The (001) surface of Nb4Ru5Ir (P-1) (12.2 Å film) was studied in PBEsol, where its WF equals 4.12 eV. Within PBEsol, Sc4Rh3Cu(110) surface (P4/mmm, #123) (11.2 Å thin film) is found to have a WF of 3.93 eV.